Task: estimate the PET-OMAD-S+D3(BJ) (machine-learned potential) result for AuPS2 (Cm) (+0.8% uniaxial strain along [001]) (remark: without LO-TO splitting).
Answer: top zone-centre optical mode 625 cm^-1

Q: What does PBEsol give for YScV<sub>2</sub>O<sub>8</sub> (I-4) (-1.5% biaxial strain in the (001) plane)?
A: The average volume per atom is 10.8 Å³ per atom.